Simulation summary

Within PET-OMat-S (machine-learned potential), BaPt₂BiSb (space group P2₁/m) is found to have a shear modulus (Hill average) of 23.32 GPa, a Young's modulus (Hill average) of 63.62 GPa, a Poisson's ratio (Hill average) of 0.364, a longitudinal speed of sound in a polycrystal of 3.146 km/s, a transverse speed of sound in a polycrystal of 1.455 km/s and an elastic Debye temperature of 165.0 K.